DFT results

## oxygen vacancy (V_O) in amorphous indium gallium zinc oxide with In:Ga:Zn = 3:1:1, averaged across samples
HSE06 (relaxed in HSE06) + transition-state theory with r2SCAN prefactors results
remark: a learned potential made the glass; not checked against measurements
log10 of the effective defect diffusivity in cm²/s at 100 °C, Fermi level at the conduction band minimum, including trapping at charge 0: -19.5

## amorphous indium tungsten oxide (In:W = 5:1 in atomic ratio) with interstitial hydrogen, model 2 (165 atoms/cell)
DD-PBE0 + transition-state theory with r2SCAN prefactors results
remark: a learned potential made the glass; the activation energy is too high, to judge by measurements on In-Ga-Zn oxides
log10 of the effective defect diffusivity in cm²/s at 100 °C, Fermi level at the conduction band minimum, including trapping at charge -1: -23.7
log10 of the effective defect diffusivity in cm²/s at 200 °C, Fermi level at the conduction band minimum, including trapping at charge -1: -18.9
log10 of the effective defect diffusivity in cm²/s at 300 °C, Fermi level at the conduction band minimum, including trapping at charge -1: -15.8
log10 of the effective defect diffusivity in cm²/s at 400 °C, Fermi level at the conduction band minimum, including trapping at charge -1: -13.7

## amorphous indium gallium oxide (In:Ga = 1:1 in atomic ratio) with interstitial hydrogen, model 1 (180 atoms/cell)
r2SCAN + transition-state theory results
remark: a learned potential made the glass; the activation energy is too high, to judge by measurements
common logarithm of the defect's diffusion coefficient in cm² s⁻¹, charge state +1, 100 °C: -17.6
common logarithm of the defect's diffusion coefficient in cm² s⁻¹, charge state +1, 200 °C: -14.3
common logarithm of the defect's diffusion coefficient in cm² s⁻¹, charge state +1, 300 °C: -12.2
common logarithm of the defect's diffusion coefficient in cm² s⁻¹, charge state +1, 400 °C: -10.8

## interstitial H in amorphous In-Ge oxide (In:Ge = 5:1), mean over samples
r2SCAN + transition-state theory results
remark: a learned potential made the glass; the activation energy is too high, to judge by measurements on In-Ga-Zn oxides
common logarithm of the defect's diffusion coefficient in cm² s⁻¹, charge state +1, 100 °C: -16.9
common logarithm of the defect's diffusion coefficient in cm² s⁻¹, charge state +1, 200 °C: -13.8
common logarithm of the defect's diffusion coefficient in cm² s⁻¹, charge state +1, 300 °C: -11.7
common logarithm of the defect's diffusion coefficient in cm² s⁻¹, charge state +1, 400 °C: -10.3

## H_i defect in amorphous In-Al-Zn oxide, cation ratio In:Al:Zn = 3:1:2, averaged across samples
HSE06 + transition-state theory with r2SCAN prefactors results
remark: a learned potential made the glass; the activation energy is too high, to judge by measurements on In-Ga-Zn oxides
common logarithm of the defect's diffusion coefficient in cm² s⁻¹, charge state +1, 100 °C: -18.5
common logarithm of the defect's diffusion coefficient in cm² s⁻¹, charge state +1, 200 °C: -14.9
common logarithm of the defect's diffusion coefficient in cm² s⁻¹, charge state +1, 300 °C: -12.6
common logarithm of the defect's diffusion coefficient in cm² s⁻¹, charge state +1, 400 °C: -10.9

## interstitial H in amorphous In2O3 (in cells of 150 atoms), averaged across samples
HISS + transition-state theory with r2SCAN prefactors results
remark: a learned potential made the glass; the activation energy is too high, to judge by measurements on In-Ga-Zn oxides
common logarithm of the defect's diffusion coefficient in cm² s⁻¹, charge state +1, 100 °C: -19.2
common logarithm of the defect's diffusion coefficient in cm² s⁻¹, charge state +1, 200 °C: -15.4
common logarithm of the defect's diffusion coefficient in cm² s⁻¹, charge state +1, 300 °C: -12.9
common logarithm of the defect's diffusion coefficient in cm² s⁻¹, charge state +1, 400 °C: -11.2

## H_i defect in amorphous In-Ga-Zn oxide, cation ratio In:Ga:Zn = 5:1:6, averaged across samples
r2SCAN + transition-state theory results
remark: a learned potential made the glass; the activation energy is too high, to judge by measurements
common logarithm of the defect's diffusion coefficient in cm² s⁻¹, charge state +1, 100 °C: -15.5

## H_i defect in amorphous In-Si-Zn oxide, cation ratio In:Si:Zn = 3:1:2, model 4 (145 atoms/cell)
r2SCAN + transition-state theory results
remark: a learned potential made the glass; the activation energy is too high, to judge by measurements on In-Ga-Zn oxides
common logarithm of the defect's diffusion coefficient in cm² s⁻¹, charge state +1, 100 °C: -17.1
common logarithm of the defect's diffusion coefficient in cm² s⁻¹, charge state +1, 200 °C: -13.8
common logarithm of the defect's diffusion coefficient in cm² s⁻¹, charge state +1, 300 °C: -11.6
common logarithm of the defect's diffusion coefficient in cm² s⁻¹, charge state +1, 400 °C: -10.1

## an O vacancy in amorphous In-Ga-Zn oxide (In:Ga:Zn = 4:1:1), 174-atom sample no. 5
DD-PBE0 + transition-state theory with r2SCAN prefactors results
remark: a learned potential made the glass; not checked against measurements; a lower path may be missing
common logarithm of the defect's diffusion coefficient in cm² s⁻¹, charge state +2, 100 °C: -22.0

## H_i defect in amorphous In-Sn-Zn oxide, cation ratio In:Sn:Zn = 4:1:1, model 2 (150 atoms/cell)
r2SCAN + transition-state theory results
remark: a learned potential made the glass; the activation energy is too high, to judge by measurements on In-Ga-Zn oxides
common logarithm of the defect's diffusion coefficient in cm² s⁻¹, charge state +1, 100 °C: -15.7
common logarithm of the defect's diffusion coefficient in cm² s⁻¹, charge state +1, 200 °C: -12.7
common logarithm of the defect's diffusion coefficient in cm² s⁻¹, charge state +1, 300 °C: -10.9
common logarithm of the defect's diffusion coefficient in cm² s⁻¹, charge state +1, 400 °C: -9.6

## an O vacancy in amorphous Ga-Zn oxide (Ga:Zn = 2:1), 168-atom sample no. 2
HISS + transition-state theory with r2SCAN prefactors results
remark: a learned potential made the glass; not checked against measurements
common logarithm of the defect's diffusion coefficient in cm² s⁻¹, charge state +2, 100 °C: -26.4
common logarithm of the defect's diffusion coefficient in cm² s⁻¹, charge state +2, 200 °C: -20.9